| Formula | System | Functional | Remark | VBM depth below vacuum [eV] |
|---|---|---|---|---|
| Sb2SSe2 | nanosheet, 2L, θ = 180°, Se atop Se | DFT-LDA | - | 5.3 |
| SiS2 | nanosheet | r²SCAN+D3(BJ) | - | 6.7 |
| Ca2In2S5 | nanosheet, 2L, θ = 180°, S atop S | r²SCAN+rVV10 | - | 5.9 |
| SiP | nanosheet | DFT-LDA | - | 6.2 |
| Te2As2S | nanosheet, two monolayers in the same orientation, tellurium above tellurium | sX-LDA | - | 5.2 |
| LuOBr | nanosheet, two monolayers in the same orientation, bromine above oxygen | vdW-DF-C09 | - | 7.0 |
| CdBr2 | nanosheet, bilayer, 180° twist, Br on top of Cd | rev-vdW-DF2 | - | 7.3 |
| Te2Se | nanosheet, 2L, θ = 180°, Te atop Te | rVV10 | doubtful | 5.9 |
| Ag2BrI | sheet | DFT-LDA | doubtful | 6.2 |
| HfSSe | nanosheet, two monolayers in the same orientation, selenium above hafnium | GGA-PBEsol | doubtful | 5.9 |
| NiO2 | nanosheet | rVV10 | - | 8.3 |
| Mg2Ga2S5 | nanosheet, 2L, θ = 180°, S atop S | r²SCAN+D3(BJ) | - | 5.7 |
| SnZnS2 | sheet | TASK | doubtful | 3.6 |
| ordered GaTe0.5Se0.5 | nanosheet, bilayer, 180° twist, Se on top of Te | rev-vdW-DF2 | doubtful | 4.9 |
| CaMgSbI | nanosheet, bilayer, 180° twist, I on top of Ca | HSEsol | - | 5.6 |
| GaTeSiAs | sheet, two layers, parallel, Te over Te | HSE12 | doubtful | 6.0 |